Computed values

| Formula | Case | Functional | Remark | Result |
|---|---|---|---|---|
| the reaction CHCHCHCHCHCH* → CHCHCHCCHCH* + H* on Rh(100) | - | harmonic transition-state theory on r²SCAN+rVV10//rev-vdW-DF2 | the same calculation in rev-vdW-DF2 missed its lab check on barriers | log10 of the forward rate constant in s⁻¹ (200 °C) 8.9; log10 of the forward rate constant in s⁻¹ (300 °C) 9.7; log10 of the forward rate constant in s⁻¹ (400 °C) 10.3; log10 of the backward rate constant in s⁻¹ (300 °C, per site at unit coverages) 7.2 |
| CH3CH(CH3)OH* dissociating to CH3C(CH3)OH* + H* on Ru(0001) at 1.9 chd/nm² | 1.59 nm² cell, chd: 1,3-cyclohexadiene | harmonic transition-state theory on optB88-vdW//rev-vdW-DF2 | the same calculation in rev-vdW-DF2 missed its lab check on clean surfaces' barriers; may be too fast, as any rise to the separated fragments isn't counted | log10 of the forward rate constant in s⁻¹ (200 °C) 3.4; log10 of the forward rate constant in s⁻¹ (300 °C) 5.0; log10 of the forward rate constant in s⁻¹ (400 °C) 6.1 |
| decomposition of surface-bound CH2CHCCCHCHC to surface-bound CHCHCCCHCHC and hydrogen adatom on Ir(100) | - | harmonic transition-state theory on rev-vdW-DF2 | this method missed its lab check on barriers | log10 of the forward rate constant in s⁻¹ (200 °C) 10.8; log10 of the forward rate constant in s⁻¹ (300 °C) 11.2; log10 of the forward rate constant in s⁻¹ (400 °C) 11.5; log10 of the backward rate constant in s⁻¹ (300 °C, per site at unit coverages) 7.5 |